{"formula": "LaGa3", "sg": "C2/m", "xc": "PBEsol+D3(BJ)", "remark": "doubtful: it includes the strain energy of another functional's geometry", "formation energy from the elements [eV per atom]": -0.64}
{"formula": "L12 VRh3", "case": "Hf_V center, 1 in 8", "xc": "DFT (PBEsol)", "lattice parameter a [Å]": 3.773, "doped-site bond distance d_avg, averaged over the 12 nearest neighbours [Å]": 2.729, "change in cell volume per atom [%]": 1.465}
{"formula": "TiRh4Zn2Al", "sg": "P4/mmm", "case": "Al_Rh[0] center, 32-atom cell, from the pure elements", "xc": "HSE06 hybrid DFT", "remark": "doubtful: it includes the strain energy of another functional's geometry", "E_form [eV]": 2.04}
{"formula": "InTiF5", "sg": "Imm2", "xc": "r2SCAN meta-GGA", "remark": "doubtful", "hole effective mass m_h* harmonically averaged over directions [m_e]": 0.888}
{"formula": "Zr5AlPb2", "sg": "C2/c", "case": "Ge_Al center, 1 in 4", "xc": "HSE06 hybrid DFT", "substitutional energy [eV]": -1.05}
{"formula": "TiTaSb(100)", "sg": "I4/mmm", "case": "4.0 Å film", "xc": "PBEsol+DMFT", "calculated energy band gap [eV]": 0.00}
{"formula": "Mo5B2P", "sg": "Fmmm", "xc": "r2SCAN meta-GGA", "mean density of states in a window of roughly ±0.4 eV centred on E_F [states/eV per atom]": 0.614}
{"formula": "MoCo8(001)", "sg": "I4/mmm", "case": "7.0 Å film", "xc": "BEEF-vdW", "remark": "doubtful", "electron work function [eV]": 4.75}
{"formula": "K2NaNbO4(100)", "sg": "I-4", "case": "11.4 Å film", "xc": "HSE12s", "calculated min. direct gap [eV]": 4.857}
{"formula": "Au5Zn4Al", "sg": "P4/mmm", "xc": "DFT (PBEsol)", "average volume per atom [Å³/atom]": 15.4}
{"formula": "BaIrO3", "sg": "P63mc", "xc": "mBEEF", "mean density of states in a window of roughly ±0.2 eV centred on E_F [states/eV per atom]": 0.500}
{"formula": "ordered YIn0.2Al0.8(110)", "sg": "P4/mmm", "case": "5.1 Å film", "xc": "HSE06 hybrid DFT", "electron work function [eV]": 3.13}
{"formula": "MnPd3Pt2", "sg": "C2", "xc": "HSE06 hybrid DFT", "remark": "not the ground state", "mean density of states in a window of roughly ±0.4 eV centred on E_F [states/eV per atom]": 0.507, "spin polarisation near the Fermi level [%]": -36.54, "maximum site-projected spin moment [Bohr magnetons]": 4.460, "mixing energy relative to MnPt5 and MnPd5 in the C2/m structure [meV/atom]": -33.74}
{"formula": "Ba3TcO6(010)", "sg": "C2/m", "case": "12.0 Å film", "xc": "BEEF-vdW", "electron work function [eV]": 2.93}
{"formula": "YAgS2", "sg": "P3m1", "xc": "DFT (PBEsol)", "K_0 [GPa]": 73}
{"formula": "Ti6Al2N", "sg": "P-3m1", "case": "Ti_Al[0] center, 27-atom cell", "xc": "DFT (PBEsol)", "mean density of states in a window of roughly ±0.4 eV centred on E_F [states/eV per atom]": 0.995}